{"formula": "wurtzite ZnO", "sg": "P63mc", "case": "C on O's site, net spin 1 μB at charge +3 and 0 μB at charge +2, in a metastable form at charge +3", "xc": "r2SCAN meta-GGA", "remark": "one charge is never the lowest (negative U); such energies were too low in their lab check", "photon energy of vertical emission on electron capture at charge +3, if radiative [eV]": 0.34, "Franck-Condon photoionization energy for hole release from charge +3 [eV]": 0.92}
{"formula": "cubic diamond (carbon)", "case": "nearest-neighbor Al_C–V_C pair, total magnetic moment 0 μB for q = +1 and 1 μB for q = 0", "xc": "r2SCAN meta-GGA", "remark": "such energies were too low in their lab check", "photon energy of vertical emission on electron capture at charge +1, if radiative [eV]": 3.99, "E_abs for electron photoemission to the conduction band from q = 0 (vertical) [eV]": 4.08, "vertical photoluminescence energy for hole capture at charge 0 [eV]": 0.28, "Franck-Condon photoionization energy for hole release from charge +1 [eV]": 0.36}
{"formula": "rutile TiO2", "sg": "P42/mnm", "case": "Os on Ti's site, net spin 2 μB at charge +2 and 3 μB at charge +1", "xc": "HISS", "remark": "depends on the cell's size; such values missed their lab check", "photon energy of vertical emission on electron capture at charge +2, if radiative [eV]": 1.72, "E_abs for electron photoemission to the conduction band from q = +1 (vertical) [eV]": 3.63}
{"formula": "hexagonal La2O3", "sg": "P-3m1", "case": "vanadium (V, which isn't a vacancy) on La's site, net spin 2 μB at charge 0 and 3 μB at charge -1", "xc": "HSE06 hybrid DFT", "remark": "the host also self-traps holes; such energies were too low in their lab check", "vertical photoluminescence energy for hole capture at charge -1 [eV]": 2.12}
{"formula": "zinc blende gallium(III) phosphide", "case": "Ga_i, total magnetic moment 1 μB for q = +2 and 0 μB for q = +1, metastable configuration at q = +1", "xc": "DD-r2SCAN", "remark": "such values missed their lab check", "photon energy of vertical emission on electron capture at charge +2, if radiative [eV]": 1.59, "E_abs for electron photoemission to the conduction band from q = +1 (vertical) [eV]": 1.81, "vertical photoluminescence energy for hole capture at charge +1 [eV]": 0.54, "Franck-Condon photoionization energy for hole release from charge +2 [eV]": 0.76}
{"formula": "ordered Hf0.5Zr0.5O2", "sg": "#7", "case": "nearest-neighbor Si_Hf–V_O pair, O position, neighbour shell 2 Hf + 1 Zr averaging 2.11 Å, spin moment 0 μB at q = 0, 1 μB at q = -1, metastable at q = 0", "xc": "HSE06 hybrid DFT", "remark": "the host also self-traps holes; such energies were too low in their lab check", "vertical photoluminescence energy for hole capture at charge -1 [eV]": 3.59}
{"formula": "monoclinic HfO2", "sg": "P21/c", "case": "Al on Hf's site next to a vacancy of O, on the O site with 3 Hf neighbours at a mean 2.08 Å, net spin 1 μB at charge 0 and 0 μB at charge -1, in a metastable form at charge -1", "xc": "HISS", "remark": "the host also self-traps holes; such values missed their lab check", "vertical photoluminescence energy for hole capture at charge -1 [eV]": 4.45, "Franck-Condon photoionization energy for hole release from charge 0 [eV]": 6.56}
{"formula": "CuAu-I ordered In0.5Ga0.5As", "sg": "#115", "case": "Pd_Ga, total magnetic moment 0 μB for q = +1 and 1 μB for q = 0", "xc": "HISS", "remark": "such values missed their lab check", "photon energy of vertical emission on electron capture at charge +1, if radiative [eV]": 0.84, "Franck-Condon photoionization energy for hole release from charge +1 [eV]": 0.11}
{"formula": "rutile GeO2", "sg": "P42/mnm", "case": "Ru on Ge's site, net spin 2 μB at charge 0 and 1 μB at charge -1", "xc": "HISS", "remark": "such values missed their lab check", "photon energy of vertical emission on electron capture at charge 0, if radiative [eV]": 0.90, "E_abs for electron photoemission to the conduction band from q = -1 (vertical) [eV]": 2.54, "vertical photoluminescence energy for hole capture at charge -1 [eV]": 2.50, "Franck-Condon photoionization energy for hole release from charge 0 [eV]": 4.14}
{"formula": "4H-carborundum", "case": "Zn_Si, at the h site of Si, total magnetic moment 3 μ_B for q = +1 and 2 μ_B for q = 0", "xc": "HSE06 hybrid DFT", "remark": "the spin is unsure; such energies were too low in their lab check", "photon energy of vertical emission on electron capture at charge +1, if radiative [eV]": 2.60, "Franck-Condon photoionization energy for hole release from charge +1 [eV]": 0.54}
{"formula": "c-elemental silicon", "case": "nearest-neighbor Au_Si–C_i pair, total magnetic moment 1 μB for q = 0 and 0 μB for q = -1", "xc": "r2SCAN meta-GGA", "remark": "the spin is unsure; the same atoms are lower as another defect; may be a broken-symmetry spin state; such energies were too low in their lab check", "photon energy of vertical emission on electron capture at charge 0, if radiative [eV]": 0.31, "E_abs for electron photoemission to the conduction band from q = -1 (vertical) [eV]": 0.43, "vertical photoluminescence energy for hole capture at charge -1 [eV]": 0.35, "Franck-Condon photoionization energy for hole release from charge 0 [eV]": 0.47}
{"formula": "tetragonal SrTiO3", "sg": "I4/mcm", "case": "Rh on Ti's site, net spin 2 μB at charge +1 and 1 μB at charge 0", "xc": "r2SCAN meta-GGA", "remark": "depends on the cell's size; may include a distortion of the host itself; such energies were too low in their lab check", "photon energy of vertical emission on electron capture at charge +1, if radiative [eV]": 0.98, "Franck-Condon photoionization energy for hole release from charge +1 [eV]": 1.32}